First-principles data

Pd$_{4}$AuCu, (110)-oriented film, ~12 Å thick / AM05 (remark: doubtful) / vacuum work function: 5.1 eV
(100)-oriented TaTi$_{2}$Si$_{3}$ surface (space group P2/m), d$_{slab}$ = 5.6 Å / r2SCAN / vacuum work function: 3.5 eV
(100)-oriented Pd$_{2}$Au$_{3}$Sn$_{2}$ surface (space group C2/m), d$_{slab}$ = 13.8 Å / HSE06 / vacuum work function: 4.5 eV
(001)-oriented ZrPtGe surface (space group Pnma), d$_{slab}$ = 15.3 Å / LDA / vacuum work function: 4.3 eV